According to MACE-MPA-0 (machine-learned potential), Ti6WCo5 (space group Immm) has a Voigt–Reuss–Hill shear modulus of 56.51 GPa, an E_Hill of 153.4 GPa, a Poisson's ratio (Voigt–Reuss–Hill average) of 0.357, an aggregate compressional wave velocity V_P of 5.734 km s⁻¹, a transverse sound velocity v_t of the polycrystalline aggregate of 2.702 km s⁻¹ and a Debye temperature from elastic constants of 378.5 K.